Computed values

As measured, TlCl3 (C2/m) has a density of 4.7 g/cm³ (298 K) and a cohesive energy of 2.23 eV per atom (heats of formation).
Task: estimate the r2SCAN+rVV10 result for thallic chloride [Pnnm, no. 58].
Answer: density 4.91 g/cm³, energy above competing phases 25 meV/atom and cohesive energy 2.49 eV/atom

Task: estimate the r²SCAN result for PtIrNb [Imm2, no. 44].
Answer: density 17.02 g/cm³, energy above competing phases 141 meV/atom, cohesive energy 6.99 eV/atom and states at Fermi level 0.73 per eV per atom

Task: estimate the r²SCAN result for monoclinic rubidium tantalate [C2/m, no. 12].
Answer: density 6.27 g/cm³ and cohesive energy 6.30 eV/atom

Task: estimate the r²SCAN result for PaCsO3 [C2/m, no. 12].
Answer: density 6.22 g/cm³, energy above competing phases 46 meV/atom and cohesive energy 6.37 eV/atom

Task: estimate the PBEsol result for NiTb2N [P6_3/mmc, no. 194].
Answer: density 9.36 g/cm³ and states at Fermi level 0.71 per eV per atom

Q: What does r2SCAN+rVV10 give for LiB4O2N3 [Fmm2]?
A: The density is 2.13 g/cm³, the energy above competing phases is 180 meV/atom and the cohesive energy is 6.37 eV/atom.

Task: estimate the r²SCAN result for V5Mg3B12 [P-6m2, no. 187].
Answer: density 4.09 g/cm³, energy above competing phases 32 meV/atom, cohesive energy 5.73 eV/atom and states at Fermi level 0.35 per eV per atom

Q: What does r²SCAN give for Ba6SrO2(O2)5 [Cm]?
A: The density is 5.58 g/cm³, the energy above competing phases is 25 meV/atom and the cohesive energy is 4.76 eV/atom.